cubic CsRbCd₂F₆ in Fm3̄m, +2% uniaxial strain along [111] | HSE06@PBE | theoretical minimum direct band gap: 5.083 eV
zinc-blende CdS | PBE+D3(BJ) | theoretical minimum direct band gap: 1.095 eV; vs experimental value: band gap 2.4 eV (zincblende, 300 K, direct)
orthorhombic PdAuBi₈ in C222 | PBEsol | mean atomic volume: 28.3 Å³/atom
W2MoO9 in Cmmm, +3.6% biaxial strain in the (001) plane, other dimensions held | PBE | theoretical minimum direct band gap: 0.763 eV